First-principles data

[r2SCAN] SnPb2Si13 in P-42m, (001)-plane biaxial strain: -1.2%: mean atomic volume = 22.6 Å3/atom
[HSE06] Pb2CdZnSe4 in Pm: calculated min. direct gap = 2.390 eV, orientationally averaged effective hole mass (harmonic average) = 0.597 m₀
[PBEsol] InAl3N4 in Pm, (001)-plane biaxial strain: +3%: longest Al–neighbour distance in the first coordination sphere = 1.986 Å, (001) out-of-plane strain = -2.004 %
[LDA] Zr2WRu3Si3 in Amm2: calculated band gap = 0.00 eV
[r2SCAN] Zr2Co3Ni in R-3m, (10-10) in-plane biaxial strain of +1.5%, no out-of-plane cell relaxation: mean density of states in a window of roughly ±0.2 eV centred on E_F = 1.279 states/eV per atom, strain energy per atom = 8.489 meV/atom, mean in-plane stress (negative in compression) = 6.363 GPa
[PBEsol] KCuSe in P4/nmm: calculated min. direct gap = 0.264 eV
[r2SCAN] Zr3Co2Cu in P4/mmm, +1% biaxial strain in the (001) plane: mean atomic volume = 16.4 Å3/atom
[PBEsol] SnSi3O8 in C2, (001)-plane biaxial strain: +1.5%: lattice parameter a = 7.327 Å, c = 7.235 Å, mass per unit volume = 2.845 g cm⁻³, average nearest-neighbour interatomic distance = 1.651 Å, min. O–1NN distance = 1.618 Å, longest O–neighbour distance in the first coordination sphere = 1.635 Å
[r2SCAN] LaTlSe2 in R-3m: C13 = 26.68 GPa, C33 = 55.50 GPa, C44 = 22.86 GPa, Hill-averaged Poisson ratio = 0.275, longitudinal sound speed in the polycrystalline material = 3.207 km/s, aggregate shear-wave velocity V_S = 1.787 km/s
[r2SCAN] Ti2Cu3 in I4/mmm, applied [001]–[100] shear of +1.5%: net magnetization = 0.28 Bohr magnetons per atom
[LAK] TiRu2MoN4 in P-3m1: calculated band gap = 0.00 eV
[PBEsol] MnCoGe in I4mm: net magnetization = 0.99 Bohr magnetons per atom; vs expt.: MnCoGe (TiNiSi type, Pnma): saturation moment per atom = 1.29 μB
[PBEsol+D3(BJ)] Zn6STe5 in P3m1: orientationally averaged effective hole mass (harmonic average) = 0.216 m₀
[G0W0+BSE] BaSrLaBiO6 in Cm (remark: doubtful): binding energy of the first direct exciton = 0.744 eV
[PBEsol] AuPdNiGa in Pmmm (remark: doubtful: it relaxed to a cell whose proportions differ from the given one's by over 8%; without LO-TO splitting): ω_max(Γ) = 224 cm-1
[PBEsol] Gd2BiO2 in I4/mmm, applied [100]–[001] shear of +4.5%: average nearest-neighbour interatomic distance = 2.482 Å, min. Bi–1NN distance = 3.457 Å, longest Bi–neighbour distance in the first coordination sphere = 3.966 Å
[PBEsol] UAu2Si2 in P4/nmm (remark: not the ground state): mean atomic volume = 18.2 Å3/atom
[HSE06] NaMnBi in P4/nmm: net magnetization = 0.00 Bohr magnetons per atom
[PBEsol] In3AlAs4 in Cm, P1 atomic arrangement with 46% mixed pairs: mean atomic volume = 26.8 Å3/atom
[PET-MAD-S 1.6+D3(BJ) (machine-learned potential)] CsMg2Cd2As3 in Pmmm: wavenumber of the lowest-lying optical phonon at the Brillouin zone centre (negative if imaginary) = 48.02 cm-1
[PBEsol] TlInSe in C2/m: mean density of states in a window of roughly ±0.2 eV centred on E_F = 0.250 states/eV per atom
[SG4] Sn2InN in R3m: mean atomic volume = 20.1 Å3/atom
[r2SCAN+D3(BJ)] MnFeSe2 in P-4m2, -1.5% [001] uniaxial strain: average lateral strain = 0.156 %
[PBEsol] dry ice (carbon dioxide), at 1 GPa: calculated band gap = 6.88 eV